When a sheet of SnSb2Te4 (R-3m) (1L) is calculated with rev-vdW-DF2, the conduction band minimum below the vacuum level is 4.4 eV.